HISS predicts that a neutral antimony antisite on the nickel site (Sb_Ni) (next to 8 Ni and 4 Sb) in Ni6InSb in P4/mmm, no. 123 (32-atom host supercell) (remark: doubtful: the average over energy may be far from the value at the Fermi level itself, and can even change the other way) has an average DOS within approximately ±0.4 eV of the Fermi level of 0.343 states/eV per atom. GGA-PBEsol predicts that TiMo3S8 in Pmm2, no. 25 has an average DOS within approximately ±0.4 eV of the Fermi level of 0.316 states/eV per atom. MGGAC gives γ-Ti3O5 in C2/c, no. 15 an average DOS within approximately ±0.4 eV of the Fermi level of 0.647 states/eV per atom. SCAN+rVV10 gives a neutral gold antisite on the rhodium site (Au_Rh) in Y3Rh2AuIn3 in P31m, no. 157 (27-atom host supercell) an average DOS within approximately ±0.4 eV of the Fermi level of 0.587 states/eV per atom. HSE12 predicts that a neutral Ca vacancy in CaPt2ZnSi in P4/nmm (30-atom cell) has an average DOS within approximately ±0.4 eV of the Fermi level of 0.342 states/eV per atom. LAK predicts that a neutral vacancy on the niobium sublattice (v_Nb) (site 1 of 2) in HfNb2VN4 in P3m1, no. 156 (32-atom host supercell) has an average DOS within approximately ±0.4 eV of the Fermi level of 0.342 states/eV per atom. LDA gives Ni3Cu3Al2 in P3m1, no. 156 an average DOS within approximately ±0.4 eV of the Fermi level of 0.832 states/eV per atom, an electron spin polarization in an energy window around E_F of -29.60 % and a largest single-site spin moment (m_max) of 0.541 μ_B. HSE gives CaSc2Zn9 in C2/m, no. 12 an average DOS within approximately ±0.4 eV of the Fermi level of 0.428 states/eV per atom. vdW-DF3-opt1 predicts that a neutral Zn vacancy (12-fold site) in CaZn2 in P63/mmc (36-atom cell) has an average DOS within approximately ±0.4 eV of the Fermi level of 0.487 states/eV per atom. LDA predicts that YNi3Zn2 in Cmmm has an average DOS within approximately ±0.4 eV of the Fermi level of 0.628 states/eV per atom. r²SCAN predicts that a neutral Ir vacancy in NbIrCu4 in F-43m (24-atom cell) has an average DOS within approximately ±0.4 eV of the Fermi level of 0.449 states/eV per atom. r²SCAN gives Cl substituting for O (4-fold site) in BaCaCuBiO5 in P4mm (1 in 20) an average DOS within approximately ±0.4 eV of the Fermi level of 0.153 states/eV per atom, an electron spin polarization in an energy window around E_F of -14.46 % and a largest single-site spin moment (m_max) of 0.471 μ_B.